crystal  space group  case  theory  computed energy band gap [eV]
GaSc35Sb18P18  P3m1, no. 156  no spin  r²SCAN  0.00